At the HSE level, La-Ta co-doped m-Hf0.5Zr0.5O2 (P21/c), 6.25 cat% La and 6.25 cat% Ta (zero external stress, random alloy modelled by one Hf14Zr14La2Ta2O64 SQS) (remark: not checked against measurements) shows an average ion-clamped dielectric constant ε∞ of 4.41.
According to HSE06 ΔSCF on r²SCAN geometries, Sn on Ge's site in zinc-blende SiGe in F-43m (an ordered alloy, charge 0, atom: Ge with 4 Si at 2.39 to 2.40 Å, 4.0 Å from the defect) (remark: such values missed their lab check; metastable, as the same atoms form a lower defect; one k-point can split like atoms by about 0.3 eV) has a Ge 2p core-level shift (CLS) referenced to the ideal bulk crystal of 0.00 eV.
According to scalar-relativistic ωB97M-V, an isolated pair of neutral Ca and Te atoms (lowest electronic state found, head-on collision, by centre-of-mass energy) (remark: not checked against measurements) has a closest-approach distance at 1 eV of 2.077 angstrom, a closest-approach distance at 3 eV of 1.975 angstrom, a closest-approach distance at 10 eV of 1.762 angstrom, a closest-approach distance at 30 eV of 1.478 angstrom, a closest-approach distance at 100 eV of 1.157 angstrom and a closest-approach distance at 300 eV of 0.865 angstrom.
According to rev-vdW-DF2, an ordered monolayer of the thiol C2H6S (R-SH → RS* + ½ H2, R = ethyl) on clean silver (111) surface (3.97 molecules/nm², 2 per cell) (remark: not checked against measurements) has a work function of the unfunctionalized surface of 4.79 eV.
According to r²SCAN+rVV10, the reaction Ru(dmbd)(CO)3 → Ru(dmbd)(CO)2* + CO* (dissociative adsorption; dmbd = 2,3-dimethylbutadiene) on pristine Ru(0001) surface (periodic surface cell, 1.01 nm²) has a d(Ru–C) at the TS (bond cleaved) of 2.84 angstrom and a νi(TS), lower bound of 54 cm^-1.
According to PBEsol on r²SCAN geometries, interstitial Rh in amorphous SiO2 (EF halfway between the valence and conduction band edges) (remark: not checked against measurements; a learned potential made the glass) has an equilibrium charge state of 0.00 e.
At the detailed balance with unit sticking on r²SCAN+rVV10//rev-vdW-DF2 level, SiCl2F2 on the Si-terminated (10-12) surface of TaSi2 (remark: the same calculation in rev-vdW-DF2 missed its lab check on binding energies) shows a log10 k_des(200 °C) in s⁻¹ of 12.9, a log10 k_des(300 °C) in s⁻¹ of 13.4 and a log10 k_des(400 °C) in s⁻¹ of 13.7.
According to LAK on r²SCAN geometries, an O atom (bonded to 2 In and 2 Zn; 3.16 Å from the defect) at an O vacancy (charge 0; the missing O was bonded to 2 In, 1 Ga and 1 Zn; nearest metals Zn at 1.8 Å, In at 1.8 Å, Ga at 2.3 Å, In at 2.6 Å and Zn at 3.3 Å) in a-InGaZnO (In:Ga:Zn = 1:3:6) (remark: such values missed their lab check; a learned potential made the glass; it may ionize in a larger cell) has a ¹⁷O NMR quadrupolar coupling parameter C_Q of -1.13 MHz.
According to ωB97X-D3(BJ), gaseous SiCl3OH has a total dipole moment of 1.66 D.
According to HSE, the (Mg_Al–H_i) defect complex in α-Al2O3 in No. 167 (charge +1, spin 1/2, about C1 symmetry, nucleus: O with 3 Al at 1.88 to 1.99 Å, with the most spin) (remark: this charge is never the stable one) has a smallest-magnitude principal value of the ¹⁷O hyperfine tensor of 68.5 MHz, a ¹⁷O HFC principal value Aii (second largest in magnitude) of 68.6 MHz, a ¹⁷O principal hyperfine coupling constant (largest in magnitude) of -297 MHz and a core-polarization contribution to the ¹⁷O isotropic hyperfine coupling constant of 102 MHz.
According to r²SCAN+rVV10, a Cl atom (bonded to 3 Mo of the surface; one of 3 alike) of reacted GaCl3 (split into Ga (on Mo) and 3 × Cl (on Mo)) on bare Mo(110) surface (adsorbate coverage of 0.89 per nm²) (remark: other products may be lower) has a minimum adsorbate–substrate bond length d(Cl–Mo) of 2.48 angstrom, a longest Cl–Mo(surf) bond length of 2.62 angstrom and a perpendicular height above the outermost heavy atom of the adsorbate-free substrate of 1.9 angstrom.
According to HSE, N on O's site next to a vacancy of Zn in wurtzite ZnO in P63mc (charge -2, spin 1/2, about Cs symmetry, nucleus: Zn with 1 N at 1.90 Å and 3 O at 1.98 to 2.03 Å, 1.9 Å from the atom with the most spin, mean of 2 alike) has a ⁶⁷Zn electric quadrupole coupling e²qQ/h of -23.4 MHz, an EFG asymmetry (Vxx − Vyy)/Vzz of 0.66, a spin density integrated over the atom's Voronoi cell of 0.013 electrons, an atomic s spin population ρs (PAW sphere) of -0.007 electrons, a site-projected net spin of p character (PAW sphere) of -0.003 electrons and a d contribution to the site's PAW-sphere spin magnetisation of 0.018 electrons.
At the PBEsol + SOC + Landauer transport level, the a fault with a vector of about [0.43 -0.36 0.5], which began as the Al-rich antiphase boundary on (2 1 0) with displacement vector 1/2[1 -1 1] in CsCl-type IrAl (remark: the same calculation in r2SCAN missed its lab check on pure metals' clean boundaries; it slid to another displacement vector as it relaxed) shows an areal resistance of 5.61 fΩ m², a mean electron reflectance of 63.6 % and a G/A (Landauer) of 0.1133 ×10¹⁵ S/m².
At the r²SCAN+rVV10 level, anatase TiO2 with 1 Ga for Ti and 1 P for Ti in 16 formula units (lowest arrangement found, stress-free, space group P1) (remark: not checked against measurements) shows a greatest distance of any O atom from its ideal site of 0.61 angstrom.
At the GGA-PBEsol level, Co on Pt's site in Pt in Fm-3m (remark: this method missed its lab check) shows a relaxation volume ΔV_rel of -3.5 Å^3, a formation energy sensitivity to equibiaxial tensile strain in the (111) plane, ∂E_form/∂ε of 49 meV/% and a dE_f/dε (uniaxial stress ∥ [100], tensile ε > 0) of 11 meV/%.
At the transition-state theory on optB88-vdW//r²SCAN+rVV10 level, the reaction Ru(EtCp)2 → C14H17Ru* + H* (by C-H scission, on the surface's metal atoms; Ru(EtCp)2 = bis(ethylcyclopentadienyl)ruthenium) at a full inhibitor layer of butylphosphonic acid (bound by BuPO3H2 → PC4H10O3* + ½ H2; 5.6 per nm²) on bare TiN(100) (1.78 nm² cell, gas at 10 Pa) (remark: not checked against measurements; a surface atom is drawn up, over an unknown barrier; from a constrained structure, not a true saddle; its electronic state is in doubt; with estimated vibrations) shows a log10 of the rate constant from the adsorbed state in s⁻¹ at 250 °C of -79.8.
At the r²SCAN level, interstitial H next to interstitial N in monoclinic HfO2 in P21/c (net spin 1 μB at charge +3 and 0 μB at charge +2, in a metastable form at charge +2) (remark: the pair isn't bound at some charges; such values missed their lab check) shows an accepting-mode phonon energy ħΩ for charge state +3, along the +3/+2 configuration coordinate of 29 meV, a Franck–Condon relaxation energy in charge state +2 after a vertical transition from charge state +3 of 1.97 eV, a S (q = +2, from the q = +3 geometry) of 40, an accepting-mode phonon energy ħΩ for charge state +2, along the +3/+2 configuration coordinate of 46 meV and a free-to-bound emission linewidth at 0 K (electron capture in charge state +3) of 0.50 eV.
According to HSE, self-trapped holes (a peroxide at charge +2) in amorphous Ga-Zn oxide (Ga:Zn = 2:1) (on atoms within a few Å of an O site at the top of the valence band, originally bonded to Ga at 1.82 Å, Zn at 1.90 Å, Zn at 1.93 Å) (remark: a learned potential made the glass; not checked against measurements, and a related check on crystals missed; one site in one model) has a charge-state transition level (+2/0) under the CBM of 2.55 eV and a charge-state transition level (+2/0) referenced to the VBM of 0.76 eV.
At the r²SCAN ΔSCF level, the Ti_B defect in c-BN (charge +1, atom: N with 3 B at 1.55 Å and 1 Ti at 1.81 Å, 1.8 Å from the defect) (remark: such values missed their lab check) shows a N 1s core-level shift (CLS) referenced to the ideal bulk crystal of 0.23 eV, a N 1s initial-state CLS vs. defect-free bulk of 0.53 eV and a final-state contribution to the N 1s core-level shift relative to the perfect crystal of -0.30 eV.
According to harmonic transition-state theory on RPBE//rev-vdW-DF2, the surface reaction NCCN_ads → CCN_ads + N_ads on single-crystal Ir(211) has a log10(k1/s⁻¹), forward step, T = 200 °C of 8.1, a log10(k1/s⁻¹), forward step, T = 300 °C of 9.0, a log10(k1/s⁻¹), forward step, T = 400 °C of 9.6 and a log10 of the reverse rate coefficient in s⁻¹ per surface site at 300 °C, for unit coverages of the reacting species of 2.3.
At the transition-state theory on r²SCAN+rVV10 level, the reaction Mo(CO)6 → Mo(CO)5* + CO at a full inhibitor layer of pivalic acid (bound by tBuCOOH + OH* → C5H9O2* + H2O; 2.8 per nm²), less one molecule per cell, on amorphous SiO2 surface with an OH density of 4.1 nm⁻² (cell footprint 1.45 nm², gas pressure set to 10 Pa) (remark: not checked against measurements; one patch of a glass that a learned potential made; the slab has a lower form; with estimated vibrations) shows a log10 of the frequency factor for reaction of the adsorbed molecule in s⁻¹ at 250 °C of 13.0 and a log10 of the rate constant from the adsorbed state in s⁻¹ at 250 °C of -0.3.
According to r²SCAN + T-matrix and Boltzmann transport, the Al_Ga defect in ZnInGaO4 in No. 160 (chemically ordered cell with 1 × 10²⁰ neutral defects per cm³, at 300 K within the relaxation time approximation) (remark: this method missed its lab check; the real, disordered material conducts heat much less well) has a ν at 50% cumulative κL of 1.7 THz and a Λph at 50% cumulative κph of 180 nm.
At the r²SCAN+rVV10//rev-vdW-DF2 level, the reaction CH2NH* → CH2N* + H* on Si-terminated IrSi(011) (axes b < a < c) (remark: not checked against measurements) shows a reaction energy E_rxn, non-interacting separate adsorbates of 0.43 eV.
According to r²SCAN, antipolar o-Hf0.5Zr0.5O2 (Pbca) with 3.12% Mg cation substitution compensated by 1.56% vacancies on the O sublattice (on a (001) polar-phase template at +2% epitaxial strain, in its own energetically favored orientation, one Zr16Hf15MgO63 quasirandom configuration) (remark: not checked against measurements) has a pseudocubic lattice parameter, shortest axis of 4.954 angstrom, a second-longest pseudocubic lattice parameter of 5.150 angstrom and a max(apc, bpc, cpc) of 5.363 angstrom.
At the r²SCAN+rVV10 level, O3 adsorbed on the bare (111) facet of Ni (adsorbed without dissociation, 1.20/nm²) (remark: this method missed its lab check; a lower site may have been missed; at best metastable, as a reacted form is lower in r2SCAN+rVV10) shows an adsorption energy, negative when adsorption is favourable of -3.59 eV.
At the r²SCAN on HSE06 geometries level, the (Si_N–V_N) defect complex in beta-Si3N4 (charge +1, spin 1/2, on the N site with 3 Si at a mean 1.73 Å and the N site with 3 Si at a mean 1.74 Å, about C1 symmetry, nucleus: Si with 3 N at 1.73 to 1.74 Å, 3.02 Å from the atom with the most spin) (remark: the isotropic part lacks core polarization) shows a Fermi-contact hyperfine coupling a for silicon-29 of -311 MHz and an anisotropic ²⁹Si hyperfine constant b (A∥ = a + 2b) of -24.1 MHz.
According to scalar-relativistic r²SCAN, an isolated pair of neutral Ne and Mn atoms (lowest electronic state found, positive if the Mn end is positive) has an electric dipole moment at an internuclear distance of 2.6 Å of -1.01 D, an electric dipole moment at an internuclear distance of 2.8 Å of -0.74 D, an electric dipole moment at an internuclear distance of 3 Å of -0.51 D and an electric dipole moment at an internuclear distance of 3.25 Å of -0.30 D.
According to rev-vdW-DF2 on r²SCAN+rVV10 geometries, single Mn atom on freestanding 1T-PtS2 monolayer with one S vacancy in the top S layer (remark: not checked against measurements; from below, a trap on the path costs more to leave) has an activation energy for passing through the sheet from above, starting from the landing site of 1.86 eV and a permeation barrier through the sheet from the lower side, relative to the adsorption site where the atom lands of 1.18 eV.
According to transition-state theory on rev-vdW-DF2//r²SCAN+rVV10 (no better than guessing on published processes), the initial uptake of tetrakis(dimethylamido)hafnium after the inhibitor HCOOH (100 Pa; a layer with a one-molecule gap in each cell wherever it stays) on bare W(110) versus amorphous Si3N4 with 4.3 NH2 and 4.3 NH per nm² (precursor at 10 Pa) (remark: this method missed its lab check on sticking probabilities; first steps on ideal surfaces, not a film's selectivity; one patch of a glass that a learned potential made; the slab has a lower form; this approach missed its lab check on selectivity; uptake on Si3N4 is rough; uptake on W(110) may be too high) has a log10 of the W(110)/Si3N4 uptake rate ratio at 150 °C of -5.3.
At the rev-vdW-DF2 level, I–Si bond cleavage in adsorbed SiI, leaving I* and Si*, on tetragonal MoSi2(112) with Si termination (remark: not checked against measurements; the surface itself rearranges) shows a reaction energy E_rxn, non-interacting separate adsorbates of -0.55 eV.
At the PBEsol + Landauer transport level, Mn substituting for Cu at the (211) twin boundary in θ-CuAl2 (2.71 solute atoms/nm²) (remark: the same calculation in r2SCAN missed its lab check on pure metals' clean boundaries; may include another fault beside the boundary; what a magnetic solute adds depends strongly on the functional; the functionals differ on the solute's moment; may not be converged) shows a ΔRA relative to the clean boundary of 0.236 fΩ m², an areal resistance of 1.10 fΩ m², a mean electron reflectance of 52.1 % and a G/A (Landauer) of 0.4728 ×10¹⁵ S/m².
At the ωB97M-V//ωB97X-D3(BJ) level, the dissociative attachment process e + SnF2Cl → Cl + SnF2⁻ in the gas phase (remark: not checked against measurements) shows a thermodynamic threshold (T = 0 K) of 0.50 eV.